Crystal  Space group  System  Theory  Remark  Result
N4 Nb1 Ta2 Zr1  P-6m2  neutral H interstitial, 32-atom supercell  PBEsol  -  density of states within about 0.4 eV of the Fermi energy 0.242 states/eV per atom
Ca2 Cu1 O3  Immm  Br at the O position (next to 1 Cu), 1 of 15 replaced  HSE06  -  density of states within about 0.4 eV of the Fermi energy 0.128 states/eV per atom
Sr2AuIn3  Cm  Tl substituting for In (site 3 of 3), 1 in 12  HSE03  -  density of states within about 0.4 eV of the Fermi energy 0.420 states/eV per atom
Ge2 Mn3 Sn1  P6/mmm  -  AM05  -  density of states within about 0.4 eV of the Fermi energy 0.616 states/eV per atom; spin polarization near the Fermi level -12.30 %; max. atomic spin moment m$_s$ 2.101 Bohr magnetons
TiSi2  P3212  Sn substituting for Ti, 1 in 9  rMS-RPBEl  -  density of states within about 0.4 eV of the Fermi energy 0.374 states/eV per atom
Ca3Ni2Zn2Sb4  P-3m1  Al substituting for Zn, 1 in 6  r2SCAN  -  density of states within about 0.4 eV of the Fermi energy 0.446 states/eV per atom
Sr3Mg2  P4/mbm  Ca substituting for Sr (4-fold site), 1 in 18  mBEEF  -  density of states within about 0.4 eV of the Fermi energy 0.992 states/eV per atom
Al3 Co2 Hf3 Rh1  P31m  neutral antisite Al on the Co sublattice, 27-atom supercell  AM05  -  density of states within about 0.4 eV of the Fermi energy 0.574 states/eV per atom
Cu4 In3 Pb3 Ti6  Amm2  -  optB86b-vdW  -  density of states within about 0.4 eV of the Fermi energy 0.768 states/eV per atom
Bi1 Cu7 O12  Im-3  neutral O vacancy, 40-atom supercell  BEEF-vdW  -  density of states within about 0.4 eV of the Fermi energy 0.506 states/eV per atom
Hf2Zr3TiN6  C2/m  -  r²SCAN+rVV10  -  density of states within about 0.4 eV of the Fermi energy 0.362 states/eV per atom
Pd5 Se8  I-4m2  -  LDA  -  density of states within about 0.4 eV of the Fermi energy 0.481 states/eV per atom
B2 Ga2 Mo3  Immm  -  r2SCAN  -  density of states within about 0.4 eV of the Fermi energy 0.640 states/eV per atom
Nb4 Ta3 Zr1  P4/mmm  neutral Zr vacancy, 32-atom supercell  HSE06  -  density of states within about 0.4 eV of the Fermi energy 0.995 states/eV per atom
In4 Ir3 Rh1  I4/mmm  neutral N interstitial, 32-atom supercell  PBEsol  -  density of states within about 0.4 eV of the Fermi energy 0.508 states/eV per atom
antiperovskite Co$_3$InN  -  Cd at the In position, 1 of 7 replaced  PBEsol  -  density of states within about 0.4 eV of the Fermi energy 0.821 states/eV per atom; spin polarization near the Fermi level -34.70 %; M$_{tot}$ per cell 18.19 Bohr magnetons; max. atomic spin moment m$_s$ 0.869 Bohr magnetons
Al2 Ba1 Sn2  I4/mmm  neutral Ba vacancy, 25-atom supercell  r2SCAN  -  density of states within about 0.4 eV of the Fermi energy 0.371 states/eV per atom
Bi1 O2 Y2  I4/mmm  Hf at the Y position, 1 of 10 replaced  r2SCAN  -  density of states within about 0.4 eV of the Fermi energy 0.122 states/eV per atom
O1 Y3 Zr1  Pm-3m  -  HSE06  -  density of states within about 0.4 eV of the Fermi energy 1.042 states/eV per atom
C1 Ti2  I4$_1$/amd  Sn at the Ti position, 1 of 16 replaced  r²SCAN+SOC  -  density of states within about 0.4 eV of the Fermi energy 0.529 states/eV per atom
Al2 Cu1 O4  I4$_1$/amd  Fe at the Al position, 1 of 8 replaced  PBEsol  -  density of states within about 0.4 eV of the Fermi energy 0.505 states/eV per atom; spin polarization near the Fermi level -64.62 %; M$_{tot}$ per cell 4.999 Bohr magnetons; max. atomic spin moment m$_s$ 1.730 Bohr magnetons
Al1 Co3 Nb1 Ni3  Amm2  neutral antisite Ni on the Al sublattice, 32-atom supercell  vdW-DF  -  density of states within about 0.4 eV of the Fermi energy 1.055 states/eV per atom; spin polarization near the Fermi level -33.63 %; M$_{tot}$ per cell 11.53 Bohr magnetons; max. atomic spin moment m$_s$ 0.938 Bohr magnetons
Cu1 In1 Sn1  P4/nmm  -  PBEsol  -  density of states within about 0.4 eV of the Fermi energy 0.376 states/eV per atom
NiAgCu5  I4mm  -  r2SCAN  -  density of states within about 0.4 eV of the Fermi energy 0.512 states/eV per atom
Ga1 In4 Sc5  P4/mmm  -  BEEF-vdW  -  density of states within about 0.4 eV of the Fermi energy 0.871 states/eV per atom
C2 In2 V1 Zr3  P3m1  P at the C position (next to 3 V and 3 Zr), 1 of 8 replaced  AM05  -  density of states within about 0.4 eV of the Fermi energy 0.493 states/eV per atom; spin polarization near the Fermi level 0.00 %; M$_{tot}$ per cell 1.574 Bohr magnetons; max. atomic spin moment m$_s$ 0.923 Bohr magnetons
MgPt4PdSb  P4/mmm  neutral Pd-on-Sb antisite, 28-atom cell  PBEsol  -  density of states within about 0.4 eV of the Fermi energy 0.688 states/eV per atom
MnN  I4/mmm  Au substituting for Mn, 1 in 16  HSE06  doubtful: the cell isn't fully relaxed  density of states within about 0.4 eV of the Fermi energy 0.207 states/eV per atom; spin polarization near the Fermi level 8.38 %; M$_{tot}$ per cell 4.351 Bohr magnetons; max. atomic spin moment m$_s$ 3.780 Bohr magnetons
V5Tl  Cmmm  -  PBEsol  -  density of states within about 0.4 eV of the Fermi energy 0.914 states/eV per atom
Al4 Co3 Pt1  Im-3m  -  rVV10  -  density of states within about 0.4 eV of the Fermi energy 0.450 states/eV per atom; spin polarization near the Fermi level 30.27 %; max. atomic spin moment m$_s$ 0.543 Bohr magnetons
Hf2InTe4  P2/m  neutral Te vacancy (5-fold site), 28-atom cell  optB88-vdW  -  density of states within about 0.4 eV of the Fermi energy 0.430 states/eV per atom
Y4Ir2Pd  R-3m  -  r²SCAN+SOC  -  density of states within about 0.4 eV of the Fermi energy 0.487 states/eV per atom